First-principles data

## RhCo<sub>3</sub> [#187], +1% uniaxial strain along [0001]
DFT (PBEsol) results
V/N: 11.5 Å^3/atom

## Ti<sub>3</sub>Co<sub>2</sub>Cu [#123]
DFT (PBEsol) results
density of states within about 0.2 eV of the Fermi energy: 1.175 states/eV per atom

## LiNb<sub>13</sub>O<sub>33</sub> [#12]
r2SCAN+D3(BJ) results
orientationally averaged effective hole mass (harmonic average): 7.887 m₀

## Ir<sub>3</sub>Au<sub>2</sub> [#166]
PET-OMat-S (machine-learned potential) results
elastic stiffness c44: 57.46 GPa
VRH Poisson's ratio: 0.353
longitudinal wave speed c<sub>L</sub> in a polycrystal: 4.026 km s⁻¹
polycrystalline shear wave velocity: 1.919 km s⁻¹
Θ<sub>D</sub> (elastic): 256.2 K

## In<sub>2</sub>Ga<sub>5</sub>P<sub>5</sub>Sb<sub>2</sub> [#160]
r2SCAN meta-GGA results
formation energy per atom: -0.33 eV per atom

## Sr<sub>2</sub>NiCuP<sub>2</sub> [#187]
DFT (PBEsol) results
min. optical phonon freq. at Γ (imag. as negative): 95.93 1/cm

## Mg<sub>4</sub>ZnHgAs<sub>4</sub> [#156], -3% uniaxial strain along [0001]
DFT (PBEsol) results
photon energy at which the absorption coefficient reaches 10 μm⁻¹: 1.357 eV
reflectance at 589 nm: 44.74 %
n(589 nm): 4.579
absorption index k at 589 nm: 1.421
n(193 nm): 0.873
absorption index k at 193 nm: 2.430

## monoclinic Te2SbAsCl2 [Cm]
PET-MAD-S 1.6+D3(BJ) (machine-learned potential) results
bulk modulus K: 18 GPa